## am-InGaZnO4, O atom (neighbours In at 2.06 Å (which has 4 O), In at 2.07 Å (4 O), In at 2.17 Å (6 O); 2.48 Å from the defect) at an O vacancy (charge +2; the missing O was bonded to 3 In; nearest metals In at 2.1 Å, In at 2.2 Å, In at 2.4 Å, Ga at 3.2 Å and In at 3.3 Å), broadening = 1 eV, energy calibrated to expt. ZnO peak
r2SCAN with a full core hole results
remark: not checked against measurements; a learned potential made the glass
O K-edge absorption cross section at the 1st of 2 peaks: 1.13 Mb
O K-edge XAS intensity at the top of peak 2 of 2 (as a cross section): 0.69 Mb

## amorphous In-Zn oxide (In:Zn = 2:1), O atom (neighbours Zn at 2.03 Å (which has 4 O), In at 2.14 Å (5 O), In at 2.25 Å (6 O), In at 2.29 Å (6 O); 2.67 Å from the defect) at an O vacancy (charge 0; the missing O was bonded to 3 In and 1 Zn; nearest metals In at 1.7 Å, In at 2.2 Å, Zn at 2.3 Å, In at 2.7 Å and Zn at 3.4 Å), 1 eV broadening, energy scale calibrated to ZnO's measured peak
LAK with a full core hole on r2SCAN geometries results
remark: not checked against measurements; a learned potential made the glass; it may ionize in a larger cell
O K-edge absorption cross section at the 1st of 2 peaks: 0.97 Mb
O K-edge XAS intensity at the top of peak 2 of 2 (as a cross section): 0.69 Mb

## amorphous phase of In-Ga-Zn-O with 1:4:1 cation stoichiometry, O atom (neighbours Ga at 1.81 Å (which has 4 O), Zn at 2.03 Å (4 O), In at 2.12 Å (6 O)), melt-quench model no. 6, without defects, 1 eV smearing, energy calibration from the experimental ZnO peak position
LAK with a full core hole on r2SCAN geometries results
remark: not checked against measurements; a learned potential made the glass
O K-edge absorption cross section at the 1st of 2 peaks: 1.10 Mb
O K-edge XAS intensity at the top of peak 2 of 2 (as a cross section): 0.71 Mb

## amorphous phase of In-Ga-Zn-O with 3:1:1 cation stoichiometry, O atom (neighbours In at 2.04 Å (which has 4 O), In at 2.05 Å (6 O), In at 2.10 Å (5 O)), melt-quench model no. 6, without defects, 1 eV smearing, energy calibration from the experimental ZnO peak position
r2SCAN with half a core hole results
remark: not checked against measurements; a learned potential made the glass
O K-edge absorption cross section at the 1st of 3 peaks: 1.24 Mb
O K-edge XAS intensity at the top of peak 2 of 3 (as a cross section): 1.04 Mb
absolute height of the 3rd of 3 oxygen K-edge absorption peaks: 0.44 Mb

## amorphous phase of In-Ga-Zn-O with 1:1:2 cation stoichiometry, O atom (neighbours Ga at 1.92 Å (which has 4 O), Ga at 1.99 Å (4 O), In at 2.10 Å (5 O), Zn at 2.32 Å (4 O); 3.8 Å from the defect) at an O vacancy (charge +2; the missing O was bonded to 2 Ga and 1 Zn; nearest metals Zn at 1.9 Å, Ga at 2.2 Å, Zn at 2.5 Å, Zn at 2.6 Å and Ga at 2.9 Å), broadening = 1 eV, energy calibrated to expt. ZnO peak
r2SCAN with half a core hole results
remark: not checked against measurements; a learned potential made the glass; includes a lasting rearrangement of the glass
O K-edge absorption cross section at the 1st of 2 peaks: 1.15 Mb
O K-edge XAS intensity at the top of peak 2 of 2 (as a cross section): 1.20 Mb

## amorphous In-Ga oxide (In:Ga = 1:1), O atom (neighbours Ga at 2.01 Å (which has 4 O), In at 2.17 Å (5 O), In at 2.19 Å (6 O), In at 2.22 Å (5 O); 1.63 Å from the defect) at an O vacancy (charge +2; the missing O was bonded to 4 In; nearest metals In at 2.1 Å, In at 2.2 Å, In at 2.2 Å, In at 2.2 Å and Ga at 3.4 Å), 1 eV broadening, energy scale calibrated to ZnO's measured peak
r2SCAN with half a core hole results
remark: not checked against measurements; a learned potential made the glass
O K-edge absorption cross section at the 1st of 4 peaks: 1.23 Mb
O K-edge XAS intensity at the top of peak 2 of 4 (as a cross section): 1.01 Mb
absolute height of the 3rd of 4 oxygen K-edge absorption peaks: 0.67 Mb
σ_peak (O K-edge, peak 4 of 4): 0.43 Mb

## amorphous phase of In-Ga-Zn-O with 1:2:1 cation stoichiometry, O atom (neighbours Ga at 1.85 Å (which has 4 O), Ga at 1.87 Å (5 O), Zn at 2.00 Å (4 O), Ga at 2.14 Å (5 O)), melt-quench model no. 7, without defects, 1 eV smearing, energy calibration from the experimental ZnO peak position
r2SCAN with a full core hole results
remark: not checked against measurements; a learned potential made the glass
O K-edge absorption cross section at the 1st of 3 peaks: 1.13 Mb
O K-edge XAS intensity at the top of peak 2 of 3 (as a cross section): 1.04 Mb
absolute height of the 3rd of 3 oxygen K-edge absorption peaks: 0.49 Mb

## amorphous oxide of In and Zn in the atomic ratio 1:3, O atom (neighbours Zn at 1.95 Å (which has 4 O), Zn at 2.12 Å (4 O), In at 2.19 Å (5 O), In at 2.35 Å (6 O); 2.2 Å from the defect) at an O vacancy (charge +2; the missing O was bonded to 1 In and 4 Zn; nearest metals Zn at 2.0 Å, Zn at 2.1 Å, Zn at 2.3 Å, In at 2.4 Å and Zn at 3.0 Å), broadening = 1 eV, energy calibrated to expt. ZnO peak
LAK with a full core hole on r2SCAN geometries results
remark: not checked against measurements; a learned potential made the glass; includes a lasting rearrangement of the glass
O K-edge absorption cross section at the 1st of 2 peaks: 1.13 Mb
O K-edge XAS intensity at the top of peak 2 of 2 (as a cross section): 0.81 Mb

## amorphous phase of In-Ga-Zn-O with 2:1:3 cation stoichiometry, O atom (neighbours Ga at 1.82 Å (which has 4 O), Zn at 1.95 Å (5 O), Zn at 2.06 Å (4 O), In at 2.14 Å (6 O)), melt-quench model no. 5, without defects, 1 eV smearing, energy calibration from the experimental ZnO peak position
r2SCAN with half a core hole results
remark: not checked against measurements; a learned potential made the glass
O K-edge absorption cross section at the 1st of 2 peaks: 1.19 Mb
O K-edge XAS intensity at the top of peak 2 of 2 (as a cross section): 0.69 Mb

## am-In2O3, O atom (neighbours In at 2.03 Å (which has 5 O), In at 2.05 Å (5 O), In at 2.09 Å (6 O)), melt-quench model no. 5, without defects, 1 eV smearing, energy calibration from the experimental ZnO peak position
LAK with a full core hole on r2SCAN geometries results
remark: not checked against measurements; a learned potential made the glass
O K-edge absorption cross section at the 1st of 2 peaks: 0.89 Mb
O K-edge XAS intensity at the top of peak 2 of 2 (as a cross section): 0.75 Mb

## amorphous In-Zn oxide (In:Zn = 1:5), O atom (neighbours Zn at 1.96 Å (which has 4 O), Zn at 1.98 Å (4 O), Zn at 2.13 Å (4 O), In at 2.17 Å (5 O); 2.84 Å from the defect) at an O vacancy (charge 0; the missing O was bonded to 4 Zn; nearest metals Zn at 1.7 Å, Zn at 1.9 Å, Zn at 2.1 Å, Zn at 2.8 Å and Zn at 2.9 Å), 1 eV broadening, energy scale calibrated to ZnO's measured peak
r2SCAN with a full core hole results
remark: not checked against measurements; a learned potential made the glass; it may ionize in a larger cell
O K-edge absorption cross section at the 1st of 5 peaks: 0.98 Mb
O K-edge XAS intensity at the top of peak 2 of 5 (as a cross section): 0.92 Mb
absolute height of the 3rd of 5 oxygen K-edge absorption peaks: 0.89 Mb
σ_peak (O K-edge, peak 4 of 5): 0.44 Mb
σ_peak (O K-edge, peak 5 of 5): 0.40 Mb

## amorphous In-Ga-Zn oxide (In:Ga:Zn = 4:1:1), O atom (neighbours Ga at 1.84 Å (which has 5 O), In at 2.09 Å (5 O), In at 2.17 Å (6 O)), defect-free, quenched sample 6, 1 eV broadening, energy scale calibrated to ZnO's measured peak
r2SCAN with half a core hole results
remark: not checked against measurements; a learned potential made the glass
O K-edge absorption cross section at the 1st of 2 peaks: 1.24 Mb
O K-edge XAS intensity at the top of peak 2 of 2 (as a cross section): 0.93 Mb

## amorphous Ga-Zn oxide (Ga:Zn = 2:1), mean spectrum of 8 random O atoms, defect-free, quenched sample 8, 1 eV broadening, energy scale calibrated to ZnO's measured peak
r2SCAN with a full core hole results
remark: not checked against measurements; a learned potential made the glass
cross-section at the top of the only O K-edge NEXAFS peak: 1.09 Mb

## amorphous phase of In-Ga-Zn-O with 3:1:2 cation stoichiometry, O atom (neighbours In at 2.07 Å (which has 6 O), In at 2.13 Å (6 O), In at 2.15 Å (6 O)), melt-quench model no. 5, without defects, 1 eV smearing, energy calibration from the experimental ZnO peak position
r2SCAN with half a core hole results
remark: not checked against measurements; a learned potential made the glass
O K-edge absorption cross section at the 1st of 4 peaks: 1.02 Mb
O K-edge XAS intensity at the top of peak 2 of 4 (as a cross section): 0.89 Mb
absolute height of the 3rd of 4 oxygen K-edge absorption peaks: 0.91 Mb
σ_peak (O K-edge, peak 4 of 4): 0.95 Mb

## amorphous oxide of In and Ga in the atomic ratio 2:1, O atom (neighbours Ga at 1.92 Å (which has 6 O), Ga at 1.97 Å (5 O), In at 2.06 Å (5 O); 2.52 Å from the defect) at an O vacancy (charge 0; the missing O was bonded to 2 In and 1 Ga; nearest metals Ga at 1.5 Å, In at 1.9 Å, In at 2.4 Å, In at 3.2 Å and Ga at 3.3 Å), broadening = 1 eV, energy calibrated to expt. ZnO peak
r2SCAN with half a core hole results
remark: not checked against measurements; a learned potential made the glass
O K-edge absorption cross section at the 1st of 3 peaks: 0.88 Mb
O K-edge XAS intensity at the top of peak 2 of 3 (as a cross section): 0.81 Mb
absolute height of the 3rd of 3 oxygen K-edge absorption peaks: 1.10 Mb

## amorphous In-Ga-Zn oxide (In:Ga:Zn = 3:2:1), O atom (neighbours In at 2.09 Å (which has 5 O), In at 2.17 Å (6 O), In at 2.28 Å (6 O), In at 2.42 Å (6 O)), defect-free, quenched sample 1, 1 eV broadening, energy scale calibrated to ZnO's measured peak
r2SCAN with a full core hole results
remark: not checked against measurements; a learned potential made the glass
O K-edge absorption cross section at the 1st of 3 peaks: 1.12 Mb
O K-edge XAS intensity at the top of peak 2 of 3 (as a cross section): 0.90 Mb
absolute height of the 3rd of 3 oxygen K-edge absorption peaks: 0.37 Mb

## amorphous Ga-Zn oxide (Ga:Zn = 1:1), O atom (neighbours Ga at 1.91 Å (which has 5 O), Zn at 1.96 Å (4 O), Zn at 1.97 Å (4 O), Zn at 2.29 Å (4 O)), defect-free, quenched sample 3, 1 eV broadening, energy scale calibrated to ZnO's measured peak
r2SCAN with half a core hole results
remark: not checked against measurements; a learned potential made the glass
cross-section at the top of the only O K-edge NEXAFS peak: 1.45 Mb

## amorphous phase of In-Ga-Zn-O with 2:1:2 cation stoichiometry, O atom (neighbours Ga at 1.89 Å (which has 4 O), In at 2.20 Å (5 O), In at 2.23 Å (6 O), In at 2.35 Å (5 O)), melt-quench model no. 5, without defects, 1 eV smearing, energy calibration from the experimental ZnO peak position
r2SCAN with half a core hole results
remark: not checked against measurements; a learned potential made the glass
O K-edge absorption cross section at the 1st of 4 peaks: 1.00 Mb
O K-edge XAS intensity at the top of peak 2 of 4 (as a cross section): 0.73 Mb
absolute height of the 3rd of 4 oxygen K-edge absorption peaks: 0.61 Mb
σ_peak (O K-edge, peak 4 of 4): 0.58 Mb

## am-Ga2O3, O atom (neighbours Ga at 1.81 Å (which has 4 O), Ga at 1.86 Å (5 O), Ga at 2.08 Å (4 O); 2.18 Å from the defect) at an O vacancy (charge 0; the missing O was bonded to 3 Ga; nearest metals Ga at 1.4 Å, Ga at 1.7 Å, Ga at 2.3 Å, Ga at 3.0 Å and Ga at 3.6 Å), broadening = 1 eV, energy calibrated to expt. ZnO peak
r2SCAN with a full core hole results
remark: not checked against measurements; a learned potential made the glass
O K-edge absorption cross section at the 1st of 4 peaks: 0.90 Mb
O K-edge XAS intensity at the top of peak 2 of 4 (as a cross section): 0.89 Mb
absolute height of the 3rd of 4 oxygen K-edge absorption peaks: 0.88 Mb
σ_peak (O K-edge, peak 4 of 4): 0.39 Mb

## amorphous Ga-Zn oxide (Ga:Zn = 1:5), O atom (neighbours Zn at 1.88 Å (which has 3 O), Zn at 1.96 Å (4 O), Zn at 2.00 Å (4 O), Zn at 2.08 Å (4 O)), defect-free, quenched sample 4, 1 eV broadening, energy scale calibrated to ZnO's measured peak
LAK with a full core hole on r2SCAN geometries results
remark: not checked against measurements; a learned potential made the glass
O K-edge absorption cross section at the 1st of 5 peaks: 0.80 Mb
O K-edge XAS intensity at the top of peak 2 of 5 (as a cross section): 0.82 Mb
absolute height of the 3rd of 5 oxygen K-edge absorption peaks: 0.96 Mb
σ_peak (O K-edge, peak 4 of 5): 0.51 Mb
σ_peak (O K-edge, peak 5 of 5): 0.39 Mb

## amorphous oxide of In and Ga in the atomic ratio 1:5, O atom (neighbours Ga at 1.83 Å (which has 4 O), Ga at 1.88 Å (4 O), Ga at 2.14 Å (5 O)), melt-quench model no. 2, without defects, 1 eV smearing, energy calibration from the experimental ZnO peak position
LAK with a full core hole on r2SCAN geometries results
remark: not checked against measurements; a learned potential made the glass
O K-edge absorption cross section at the 1st of 2 peaks: 1.04 Mb
O K-edge XAS intensity at the top of peak 2 of 2 (as a cross section): 0.82 Mb

## amorphous phase of In-Ga-Zn-O with 1:3:6 cation stoichiometry, O atom (neighbours Ga at 1.79 Å (which has 4 O), Zn at 1.91 Å (4 O), Zn at 1.94 Å (4 O)), melt-quench model no. 6, without defects, 1 eV smearing, energy calibration from the experimental ZnO peak position
LAK with a full core hole on r2SCAN geometries results
remark: not checked against measurements; a learned potential made the glass
cross-section at the top of the only O K-edge NEXAFS peak: 1.18 Mb

## amorphous oxide of In and Zn in the atomic ratio 1:1, O atom (neighbours Zn at 1.87 Å (which has 4 O), Zn at 1.95 Å (4 O), In at 2.03 Å (5 O)), melt-quench model no. 5, without defects, 1 eV smearing, energy calibration from the experimental ZnO peak position
r2SCAN with half a core hole results
remark: not checked against measurements; a learned potential made the glass
O K-edge absorption cross section at the 1st of 5 peaks: 0.89 Mb
O K-edge XAS intensity at the top of peak 2 of 5 (as a cross section): 0.88 Mb
absolute height of the 3rd of 5 oxygen K-edge absorption peaks: 0.83 Mb
σ_peak (O K-edge, peak 4 of 5): 0.69 Mb
σ_peak (O K-edge, peak 5 of 5): 0.50 Mb

## amorphous phase of In-Ga-Zn-O with 2:1:1 cation stoichiometry, O atom (neighbours Ga at 1.89 Å (which has 5 O), Zn at 2.10 Å (5 O), In at 2.16 Å (5 O), In at 2.37 Å (6 O)), melt-quench model no. 5, without defects, 1 eV smearing, energy calibration from the experimental ZnO peak position
r2SCAN with half a core hole results
remark: not checked against measurements; a learned potential made the glass
O K-edge absorption cross section at the 1st of 3 peaks: 0.85 Mb
O K-edge XAS intensity at the top of peak 2 of 3 (as a cross section): 0.93 Mb
absolute height of the 3rd of 3 oxygen K-edge absorption peaks: 0.94 Mb